rhombohedral PtCu3(11-20) surface (space group R-3m), 5.3 Å film
functional: MEAM (force field)
surface energy: 1.6 J/m2

trigonal LiYCu2P2(10-10) surface (space group P-3m1), 10.2 Å film
functional: BEEF-vdW
remark: doubtful: it includes the strain energy of another functional's geometry
surface energy: 1.4 J/m2

RbO2F2 (space group C2/m), (010) surface, 8.8 Å film
functional: PBEsol
surface energy: 0.0 J/m2

rhombohedral CrTiSiN(11-20) surface (space group R3m), 8.7 Å film
functional: r²SCAN
surface energy: 1.7 J/m2